Computed values

With optB88-vdW//rev-vdW-DF2, we obtain for CH2CO/Ru(10-15) (remark: the same calculation in rev-vdW-DF2 missed its lab check) an adsorption energy (negative if bound) of -2.29 eV and a formation energy (against CH4(g), H2O(g) and H2(g)) of 1.49 eV.
Calculations on the reaction Mo((CH3)3CN)2(N(CH3)2)* → Mo((CH3)3CN)2* + N(CH3)2* on Mo(111) with rev-vdW-DF2 (remark: this method puts whole depositions too far uphill) yield a reaction energy (each species adsorbed separately) of -0.87 eV.
With HSE06 ΔSCF on r²SCAN+rVV10 geometries, we obtain for a surface N atom (bonded to 3 Al, and to In of the adsorbate; level with the adsorbate-free surface's top heavy atom; one of 2 alike) beside intact adsorbed InMe3 on clean AlN(10-10) surface (surface coverage 1.08 nm⁻²) (remark: its lab check passed, but had no case like this; partly dissociated, with a bond stretched by over 18%; at best metastable, as a reacted form is lower) a core-level N 1s binding energy (from the vacuum level of the adsorbate-free surface, calibrated to one measured line) of 401.26 eV and a core-level N 1s binding-energy shift (relative to the substrate's own line) of 0.14 eV.
Calculations on the reaction O-H* + MoCl5 → O-MoCl4* + HCl at a full inhibitor layer of trimethoxy(propyl)silane (bound by Si(nPr)(OMe)3 + H* → SiC5H13O2* + CH4O; 2.0 per nm²), less one molecule per cell, on amorphous TiO2 surface bearing 4.1 OH groups per nm² (in-plane cell area 1.46 nm²) with r²SCAN+rVV10 (remark: not checked against measurements; one patch of a glass that a learned potential made) yield a transition-state energy (relative to the separated reactants) of -0.34 eV, an activation barrier (from the adsorbed state) of 1.10 eV, a shift of the transition-state energy by the inhibitor (inhibited less uninhibited surface, each at its best site) of 0.64 eV, a reaction energy (from the separated reactants to the adsorbed products) of -1.14 eV and a reaction energy (from the separated reactants to the separated products) of -0.75 eV.
Calculations on Cu (fcc) GB Σ9 (111)/(-1-15) (asymmetric tilt about [1-10]) with r²SCAN + Landauer transport (remark: this method missed its lab check; a lower structure may exist) yield a specific resistance of 0.143 fΩ m², a mean electron reflection probability (incident from the (111) grain) of 13.3 %, a mean electron reflection probability (incident from the (-1-15) grain) of 14.4 % and a Landauer conductance per area of 0.9677 ×10¹⁵ S/m².
With ωB97M-V//ωB97X-D3(BJ), we obtain for gaseous TiHCl⁻ (quartet, anion of: chlorohydridotitanium) (remark: a ground state's spin is unsure) an electronic energy of the doublet relative to the quartet of -0.10 eV.
Calculations on the gas-phase TS for protolytic formation of Pt(CH2CHCH2)(NH2NH) from Pt(CH2CHCH2)2 and N2H4 with release of CH3CHCH2 (singlet-state reaction) with ωB97X-D3(BJ) yield a magnitude of the imaginary frequency of 1120 cm-1 and a total Hirshfeld charge on the first reactant's atoms of 0.05 e.
Calculations on the gas-phase reaction AlBr3 → AlBr2 + Br with a collision-limit estimate on PBE0-D3(BJ) with Lindemann falloff (remark: not checked against measurements) yield a log10 of an upper bound on the rate constant in s⁻¹ (300 °C, in 100 Pa of N2) of -22.2.
With harmonic transition-state theory on r²SCAN+rVV10//rev-vdW-DF2, we obtain for the reaction cyclo[C(CH2CH3)(SiH2)CHCHCHCH]* → (EtCp)* + SiH2* on Ni/Si-terminated NiSi(010) (axes b < a < c) (remark: the same calculation in rev-vdW-DF2 missed its lab check on barriers) a log10 of the forward rate constant in s⁻¹ (200 °C) of 5.2, a log10 of the forward rate constant in s⁻¹ (300 °C) of 6.6, a log10 of the forward rate constant in s⁻¹ (400 °C) of 7.6 and a log10 of the backward rate constant in s⁻¹ (300 °C, per site at unit coverages) of 0.6.
With ωB97M-V/SMD//B3LYP-D4, we obtain for the aqueous cleavage of the Si-O bond of Si(OH)3-OSi(OH)3 (a cluster model of SiO2) by two HF (3 further explicit waters, etchant at 1 mol/L, its parts already together, associative path) (remark: this method missed its lab check) an electronic energy of the reactant complex relative to the separated reactants of -56.1 kJ/mol, an electronic energy of the first transition state relative to the separated reactants (Si-F forms) of -32.3 kJ/mol, an electronic energy of the intermediate relative to the separated reactants (adduct) of -49.9 kJ/mol, an electronic energy of the second transition state relative to the separated reactants (Si-O breaks and 2 H transfers) of -37.8 kJ/mol and an electronic energy of the product complex relative to the separated reactants of -68.8 kJ/mol.
Calculations on the elementary step *SiCl2N(C(CH3)(NCH(CH3)2))(CH(CH3)2) → *iPr-amd + *SiCl2 on CoSi2(110) (Co/Si-terminated) (iPr-amd: N,N'-diisopropylacetamidinate) with rev-vdW-DF2 (remark: not checked against measurements) yield a reaction energy (each species adsorbed separately) of -0.36 eV.
With DFT (r2SCAN), we obtain for a hydrogen–phosphorus defect pair (H_i–P_Si) in Si2N2O [Cmc2_1, No. 36] (charge 0, atom: O with 1 P at 1.61 Å and 1 Si at 1.65 Å, 1.6 Å from the defect) a Bader charge of O (ground state) of -1.59 e and a change in the Bader charge of O (from the perfect crystal) of 0.05 e.
With rev-vdW-DF2 on r²SCAN+rVV10 geometries, we obtain for the reaction Si-CH3 + H2O → Si-OH + CH4 of one molecule with one Si-CH3 bond in amorphous porous organosilicate (SiCOH) with a 2:3 molar ratio of methyl groups to silicon (Si27C18O45H54 structural model) (one bond chosen as representative, 1.84 Å long, coordination 3 O + 1 C at the attacked Si and 3 H + 1 Si at the leaving C, angles to the bond at that C 111°, 111°, 112°) (remark: barely checked against measurements; the glass is a bond-switching model; probably about 0.2 eV too low, to judge by coupled cluster on molecules) a transition-state energy (relative to the free gas and the empty glass) of 1.83 eV and an activation barrier (from the molecule's lowest state beside the bond) of 1.93 eV.
With DFT (r2SCAN), we obtain for a vacancy–nitrogen defect pair (Va_O–N_O) in baddeleyite-type HfO2 (charge -1, on the O site with 4 Hf at 2.14 to 2.25 Å, atom: O with 3 Hf at 2.02 to 2.15 Å and 1 N at 2.56 Å, 2.6 Å from the defect) a Bader charge of O (ground state) of -1.29 e and a change in the Bader charge of O (from the perfect crystal) of 0.00 e.
With PBE0-D3(BJ)//ωB97X-D3(BJ), we obtain for the gas-phase dissociation n-Si4H10 → SiH3SiHSiH2SiH3 + H (parent molecule: tetrasilane) (remark: not checked against measurements) a bond dissociation energy at 0 K of 3.46 eV.
With r²SCAN + T-matrix and Boltzmann transport, we obtain for Cl on As's site in zinc-blende GaAs [F-43m] (neutral, Cl relaxed off the site, 1e20 defects/cm³) (remark: this method missed its lab check; rough, as an atom is too loosely held to be harmonic) a mean phonon-defect scattering rate from the force-constant change alone (0.5 THz) of 1.2 ns⁻¹, a mean phonon-defect scattering rate from the force-constant change alone (1 THz) of 180 ns⁻¹, a mean phonon-defect scattering rate from the force-constant change alone (1.5 THz) of 130 ns⁻¹, a mean phonon-defect scattering rate from the force-constant change alone (2 THz) of 77 ns⁻¹, a mean phonon-defect scattering rate from the force-constant change alone (3 THz) of 78 ns⁻¹ and a mean phonon-defect scattering rate from the force-constant change alone (4 THz) of 230 ns⁻¹.
With r²SCAN ΔSCF on r²SCAN+rVV10 geometries, we obtain for a Si atom (bonded to 3 Cl and Si, and to N of the surface) of intact adsorbed Si2Cl6 on NH2/NH-terminated a-Si3N4 (4.3 NH2 nm⁻², 4.3 NH nm⁻²) (surface coverage 0.86 nm⁻²) (remark: its lab check passed, but had no case like this; one small patch, and a learned potential made the glass; the surface is metastable, as it has a lower form) a core-level Si 2p3/2 binding energy (from the vacuum level of the adsorbate-free surface, calibrated to one measured line) of 106.63 eV, a core-level Si 2p3/2 binding-energy shift (relative to the substrate's own line) of 1.40 eV, an initial-state part of the Si 2p3/2 shift (relative to the substrate's own line) of 1.55 eV and a final-state (screening) part of the Si 2p3/2 shift (relative to the substrate's own line) of -0.15 eV.
With rev-vdW-DF2//r²SCAN+rVV10, we obtain for GaMe3 adsorbed on fluorinated bixbyite Y2O3(111), with 3.1 bridging F per nm² (coverage 0.52 per nm², intact) (remark: not checked against measurements) an adsorption energy (negative if bound) of -1.48 eV.
With r²SCAN-D4//PBE0-D3(BJ), we obtain for the gas-phase reaction [B(OiPr)3]2 → 2 B(OiPr)3 (remark: not checked against measurements; the dimer is a loose pair) a dissociation enthalpy at 298 K of 27.5 kJ/mol.
Calculations on an O atom (bonded to 1 In and 3 Zn; 2.90 Å from the defect) at an O vacancy holding one H (charge -1; as H on metal; the missing O was bonded to 1 In, 1 Ga and 1 Zn; nearest metals Ga at 1.7 Å, Zn at 1.9 Å, Zn at 2.9 Å, In at 3.2 Å and In at 3.6 Å) in low-density a-InGaZnO4 (ρ = 5.24 g/cm³) with DFT (r2SCAN) (remark: such values missed their lab check; a learned potential made the glass; it may ionize in a larger cell; metals trap two of the electrons, and in HSE06 such forms are almost never as stable as charge +1) yield a quadrupole coupling C_Q of ¹⁷O of 2.69 MHz and a field-gradient asymmetry η of 0.63.
Calculations on the decomposition of surface-bound CH3CH2C(O)CHCCHCH to surface-bound CH3CH2C(O)CHCCHC and hydrogen adatom on Ir(211) with harmonic transition-state theory on RPBE//rev-vdW-DF2 yield a log10 of the forward rate constant in s⁻¹ (200 °C) of 4.4, a log10 of the forward rate constant in s⁻¹ (300 °C) of 6.0, a log10 of the forward rate constant in s⁻¹ (400 °C) of 7.1 and a log10 of the backward rate constant in s⁻¹ (300 °C, per site at unit coverages) of 2.7.
With r²SCAN+rVV10, we obtain for a wurtzite-phase AlN(0001) layer between two molybdenum (111) contacts held at the same potential (8 cation planes thick, bcc Mo strained to fit the film, abrupt single-domain model, planes counted from the interface that the polarization points away from) (remark: not checked against measurements; an electrode reconstructed) a density of states at the Fermi level in cation plane 7 of 0.0030 per eV per cation and a density of states at the Fermi level in cation plane 8 of 0.021 per eV per cation.
Calculations on an H atom (neighbours Ga at 1.78 Å (which has 4 O), In at 1.84 Å (5 O); nearest O at 2.47 and 2.48 Å) at an O vacancy holding one H (charge -1; as H on metal; the missing O was bonded to 1 In and 2 Ga; nearest metals Zn at 1.7 Å, In at 1.8 Å, In at 2.3 Å, In at 2.4 Å and Ga at 3.5 Å) in amorphous multicomponent oxide with In, Ga and Zn cations in a mole ratio of 4:1:1 with HSE06 on r²SCAN geometries (remark: such values missed their lab check, which had only other elements; a learned potential made the glass; metals trap two of the electrons, and in HSE06 such forms are almost never as stable as charge +1) yield a quadrupole coupling C_Q of ²H of 0.073 MHz and a field-gradient asymmetry η of 0.16.
With transition-state theory on rev-vdW-DF2//r²SCAN+rVV10 (no better than guessing on published processes), we obtain for the initial uptake of (1-ethyl-1,4-cyclohexadiene)(ethylbenzene)ruthenium after the inhibitor butylphosphonic acid (100 Pa; a full layer wherever it stays) on bare Ru(0001) versus methylated amorphous SiO2 (a model of SiOCH), with 2.8 Si-CH3 and 1.4 OH per nm² (precursor at 10 Pa) (remark: this method missed its lab check on sticking probabilities; first steps on ideal surfaces, not a film's selectivity; one patch of a glass that a learned potential made; the limits are for a further step that takes 1 s or no time; the slab may have a lower form; this approach missed its lab check on selectivity; uptake on Ru(0001) may be too low; uptake on SiOCH may be too low) a lower limit of log10 of the uptake rate on Ru(0001) over that on SiOCH (150 °C) of -61.5, a lower limit of log10 of the uptake rate on Ru(0001) over that on SiOCH (250 °C) of -49.3, a upper limit of log10 of the uptake rate on Ru(0001) over that on SiOCH (150 °C) of -57.4 and a upper limit of log10 of the uptake rate on Ru(0001) over that on SiOCH (250 °C) of -43.4.
Calculations on W5Si3 [I4/mcm] with rev-vdW-DF2 yield a highest phonon frequency, without LO-TO splitting of 451 cm-1, a zero-point energy of 0.039 eV/atom and a vibrational entropy at 298 K per mole of formula units of 241.6 J/(mol K).
With PBE0-D3(BJ)//ωB97X-D3(BJ), we obtain for the gas-phase dissociative ionization e⁻ + BOCl → BO + Cl⁺ + 2 e⁻ (remark: not checked against measurements) a thermochemical threshold energy at 0 K of 18.14 eV.
With RPBE + transition-state theory with r²SCAN vibrations, we obtain for YSi [Cmcm, No. 63] (at stoichiometry) (remark: the same calculation in r2SCAN missed its lab check on diffusion in compounds; a lower path may exist) a Arrhenius activation energy at 300 °C of the net-transport (not tracer) diffusivity of Y (along c) of 3.96 eV, a log10 of the net-transport (not tracer) diffusivity of Y in cm²/s at 100 °C (along c) of -54.0, a log10 of the net-transport (not tracer) diffusivity of Y in cm²/s at 300 °C (along c) of -35.4 and a log10 of the net-transport (not tracer) diffusivity of Y in cm²/s at 400 °C (along c) of -30.2.
With RPBE at r²SCAN's lattice, we obtain for a hydrogen–tantalum defect pair (H_i–Ta_Hf) in ordered Hf0.5Zr0.5O2 [Pc, No. 7] (C1-symmetric defect in the -2 charge state, polar orthorhombic host with alternating hafnium and zirconium (001) planes) a bond length H-Ta (at the defect) of 1.793 Å.
With DD-RSH-CAM, we obtain for N on P's site in zinc-blende GaP [F-43m] a highest stable charge of 0.00 e and a lowest stable charge of -1 e.
With transition-state theory on ωB97M(2)//PBE0-D3(BJ), we obtain for the gas-phase reaction SiMe2(OMe)2 → SiHMe2(OMe) + HCHO (remark: not checked against measurements) a log10 of the high-pressure rate constant in s⁻¹ (200 °C) of -20.9, a log10 of the high-pressure rate constant in s⁻¹ (300 °C) of -15.0 and a log10 of the high-pressure rate constant in s⁻¹ (400 °C) of -10.8.
With PBEsol on HSE06 geometries, we obtain for a vacancy–nitrogen defect pair (Va_O–N_O) in ZnO (charge +2, spin 1/2, about Cs symmetry, nucleus: Zn with 3 O at 1.95 to 1.97 Å and 1 N at 2.06 Å, 2.06 Å from the atom with the most spin, mean of 2 alike) (remark: the isotropic part lacks core polarization) an isotropic ⁶⁷Zn hyperfine coupling a of -4.90 MHz and an axial ⁶⁷Zn hyperfine coupling b (A∥ = a + 2b) of 6.77 MHz.
Calculations on the gas-phase reaction ZnHF → Zn + HF with CCSD(T)//PBE0-D3(BJ) (remark: not checked against measurements) yield an activation enthalpy at 298 K (one step) of 274.3 kJ/mol.